Q: What does ωB97M-V//r2SCAN+rVV10 give for CO₂ on α-cristobalite SiO₂(101) with 4.9 single silanols per nm² (coverage 0.61 per nm², intact) (remark: the same calculation in r2SCAN+rVV10 missed its lab check)?
A: The electronic adsorption energy ΔE_ads, exothermic negative is -0.32 eV.